Computed values

Q: What does Boltzmann equation in r2SCAN give for GaAlO3 (R32)?
A: The share of the lattice thermal conductivity that is tunnelling between modes at 300 K by the Boltzmann equation in r2SCAN is 3.00 %, the ratio of the best direction's lattice thermal conductivity to the worst's at 300 K by the Boltzmann equation in r2SCAN is 1.10, the lattice thermal conductivity in its worst direction at 300 K by the Boltzmann equation in r2SCAN is 14.28 W/(m K), the mean width of the phonons, as a share of their frequency, at 300 K by the Boltzmann equation in r2SCAN is 1.30 % and the mean lattice thermal conductivity in r2SCAN at 300 K is 14.8 W/(m K).

Q: What does r2SCANh give for RaZr6O13 (P-1)?
A: The electronic permittivity is 4.08, the lowest optical vibration at Γ is 41 cm⁻¹ and the highest vibration at Γ, with the longitudinal shift is 810 cm⁻¹.

Q: What does r2SCAN+U give for the Mg3VO4 (100) surface (I4/mmm)?
A: The ionization potential is 2.31 eV.

Q: What does r²SCAN give for TiNb2C3 (P-3m1) (spin-orbit: if heavy)?
A: The phonon-limited resistivity at 300 K along the best direction in r2SCAN, with any correction for spin-orbit coupling is 21.11 μΩ cm, the ratio of the highest to the lowest resistivity by direction in r2SCAN, with any correction for spin-orbit coupling is 1.07, the phonon-limited resistivity at 77 K by Ziman's formula in r2SCAN, with any correction for spin-orbit coupling is 2.05 μΩ cm, the rise of the phonon-limited resistivity with temperature at 300 K in r2SCAN, with any correction for spin-orbit coupling is 0.438 % per K, the Drude lifetime of the electrons at 300 K in r2SCAN, with any correction for spin-orbit coupling is 5.8 fs and the plasma energy in r2SCAN, with any correction for spin-orbit coupling is 6.19 eV.

Task: estimate the r²SCAN result for cesium tetrabromogallate (Pnma).
Answer: net magnetic moment 0.00 μB per atom

Experiment gives Dy2O3 (Ia-3) a density of 8.16 g/cm³.
Q: What does PBE0 give for cubic dysprosium(III) oxide?
A: The density is 8.33 g/cm³ and the energy above competing phases is -639 meV/atom.

Q: What does r2SCAN+rVV10 give for La6TcCo (P2_1/m)?
A: The formation energy is -0.02 eV per atom.

Task: estimate the r²SCAN result for wurtzite TlAs.
Answer: bulk modulus 45 GPa

Task: estimate the a calculation of effective masses (r2SCAN on HSE06's structure, without spin-orbit coupling) result for ordered ZnSe0.25S0.75 (R3m).
Answer: density-of-states mass of the electrons 0.18 mₑ, density-of-states mass of the holes 2.12 mₑ, mean hole mass 0.92 mₑ, electrons' least distance to the next band, among the states near their edge 1.02 eV, electron mass in the lightest direction 0.19 mₑ and electron mass in the heaviest direction 0.19 mₑ

Q: What does r2SCAN+U, Reuss's bound at 300 K give for MgV4O10 (P-1)?
A: The Reuss bulk modulus at 300 K by r2SCAN+U is 67.4 GPa.

Q: What does r2SCAN+rVV10 give for ordered Ga0.2Al0.8Sb (Imm2)?
A: The lattice thermal conductivity in its best direction at 300 K by the Boltzmann equation in r2SCAN is 41.83 W/(m K).

Q: What does HSE give for lanthanum stannate pyrochlore (remark: without LO-TO splitting)?
A: The highest zone-center phonon frequency is 699 cm⁻¹.